Computed values

Calculations on a (0001)-oriented hexagonal TmH3 surface (space group P63/mmc) (12.8-Å-thick slab) with DFT (PBEsol) (remark: doubtful: the run may have ended in a false, metastable or unconverged electronic or spin state) yield a surface energy per unit area of 0.85 J m-2.

Calculations on a (100)-oriented tetragonal AlIn2N3 surface (space group I-4m2) (5.1-Å-thick slab) with DFT (PBEsol) yield a surface energy per unit area of 1.77 J m-2.

Calculations on a (010)-oriented monoclinic Ca5SrO6 surface (space group C2/m) (5.1-Å-thick slab) with rigid-ion Morse (force field) yield a surface energy per unit area of 1.50 J m-2.

With BEEF-vdW, we obtain for the (010) surface of Bi5Sb7 (space group Cm) (19.9 Å film) (remark: doubtful: it includes the strain energy of another functional's geometry) a surface energy per unit area of 0.49 J m-2.

Calculations on the (110) surface of Ti4MoCo3 (space group P4/mmm) (8.5 Å film) with PET-OMat-S (machine-learned potential) yield a surface energy per unit area of 1.89 J m-2.

With HSE06 hybrid DFT, we obtain for the (001) surface of TaRh2 (space group Cmcm) (3.9 Å film) (remark: doubtful: it includes the strain energy of another functional's geometry) a surface energy per unit area of 2.66 J m-2.

Calculations on a (100)-oriented tetragonal Al3B2As5 surface (space group I-4m2) (5.6-Å-thick slab) with r2SCAN meta-GGA yield a surface energy per unit area of 0.92 J m-2.

Calculations on a (11-20)-oriented rhombohedral Bi2SbTe surface (space group R-3m) (9.2-Å-thick slab) with r2SCAN meta-GGA (remark: doubtful: it includes the strain energy of another functional's geometry) yield a surface energy per unit area of 0.27 J m-2.

Calculations on a (11-20)-oriented trigonal Ge3Si2C surface (space group P3m1) (5.6-Å-thick slab) with PET-OMAD-S (machine-learned potential) yield a surface energy per unit area of 0.80 J m-2.

With HSE06 hybrid DFT, we obtain for a (100)-oriented monoclinic Pb5STe4 surface (space group C2/m) (12.9-Å-thick slab) a surface energy per unit area of 0.26 J m-2.

Calculations on a (110)-oriented tetragonal CoCrV2 surface (space group P4/mmm) (8.1-Å-thick slab) with DFT (PBEsol) yield a surface energy per unit area of 2.91 J m-2.

Calculations on a (110)-oriented rock salt BaPo surface (12.5-Å-thick slab) with r2SCAN meta-GGA yield a surface energy per unit area of 0.53 J m-2.

Calculations on a (110)-oriented tetragonal Ga4Co5Mn surface (space group P4/mmm) (4.0-Å-thick slab) with HSE06 hybrid DFT (remark: doubtful: it includes the strain energy of another functional's geometry) yield a surface energy per unit area of 0.97 J m-2.

Calculations on a (110)-oriented tetragonal Ir3Sc2Y surface (space group P4/mmm) (6.8-Å-thick slab) with r2SCAN meta-GGA yield a surface energy per unit area of 1.81 J m-2.

Calculations on a (001)-oriented monoclinic Ti2Hf2N3 surface (space group C2/m) (15.2-Å-thick slab) with r2SCAN meta-GGA yield a surface energy per unit area of 2.17 J m-2.

With r2SCAN meta-GGA, we obtain for a (100)-oriented tetragonal CaBaSb surface (space group P4/nmm) (9.9-Å-thick slab) a surface energy per unit area of 0.44 J m-2.

Calculations on the (110) surface of InAl5 (space group P4/mmm) (10.4 Å film) with HSE03 (remark: doubtful: it includes the strain energy of another functional's geometry) yield a surface energy per unit area of 0.64 J m-2.

With HSE06 hybrid DFT, we obtain for a (110)-oriented tetragonal CoRu3WSi5 surface (space group P4mm) (6.2-Å-thick slab) (remark: doubtful: it includes the strain energy of another functional's geometry) a surface energy per unit area of 1.60 J m-2.

With HSE06 hybrid DFT, we obtain for a (001)-oriented monoclinic BiSrBS4 surface (space group C2/m) (14.6-Å-thick slab) (remark: doubtful: it includes the strain energy of another functional's geometry) a surface energy per unit area of 0.05 J m-2.

With HSE12s, we obtain for a (001)-oriented orthorhombic Zr3Mg surface (space group Pmmn) (11.0-Å-thick slab) (remark: doubtful: it includes the strain energy of another functional's geometry) a surface energy per unit area of 1.42 J m-2.

Calculations on a (110)-oriented tetragonal ZnMoNbTi surface (space group P4mm) (9.2-Å-thick slab) with BEEF-vdW (remark: doubtful: it includes the strain energy of another functional's geometry) yield a surface energy per unit area of 2.11 J m-2.

With DFT-LDA, we obtain for a (11-20)-oriented rhombohedral GeSi3C surface (space group R-3m) (5.4-Å-thick slab) (remark: doubtful: it includes the strain energy of another functional's geometry) a surface energy per unit area of 1.14 J m-2.

With HISS, we obtain for the (10-10) surface of InBiO2 (space group P63/mmc) (11.6 Å film) (remark: doubtful: it includes the strain energy of another functional's geometry) a surface energy per unit area of 0.64 J m-2.

Calculations on the (001) face of marrite (PbAgAsS3) (10.9-Å-thick slab) with MACE-MPA-0 (machine-learned potential) yield a surface energy per unit area of 0.22 J m-2.

With HSE06 hybrid DFT, we obtain for a (100)-oriented tetragonal Ca2AsH surface (space group P4/nmm) (10.9-Å-thick slab) a surface energy per unit area of 0.61 J m-2.

With PET-OMat-S (machine-learned potential), we obtain for a (10-10)-oriented trigonal V7Ti5 surface (space group P-3m1) (12.9-Å-thick slab) a surface energy per unit area of 1.90 J m-2.

Calculations on the (001) surface of SnS (space group P4/nmm) (5.7 Å film) with DFT (PBEsol) (remark: doubtful: the reference from which the result counts may be unsound) yield a surface energy per unit area of 0.10 J m-2.

With MACE-MPA-0 (machine-learned potential), we obtain for a (101)-oriented tetragonal Gd2O2Te surface (space group I4/mmm) (11.2-Å-thick slab) a surface energy per unit area of 0.96 J m-2.

With HSE06 hybrid DFT, we obtain for a (100)-oriented tetragonal TaYBa2O6 surface (space group I4/m) (11.8-Å-thick slab) a surface energy per unit area of 1.13 J m-2.

With BEEF-vdW, we obtain for a (110)-oriented tetragonal Cu2Ti3 surface (space group I4/mmm) (4.3-Å-thick slab) (remark: doubtful: it includes the strain energy of another functional's geometry) a surface energy per unit area of 1.70 J m-2.

With SevenNet-0 (machine-learned potential), we obtain for a (11-20)-oriented hexagonal Ga2Ce surface (space group P6/mmm) (6.3-Å-thick slab) a surface energy per unit area of 0.98 J m-2.

With DFT (PBEsol), we obtain for a (001)-oriented cubic VGe surface (space group P213) (9.6-Å-thick slab) a surface energy per unit area of 1.84 J m-2.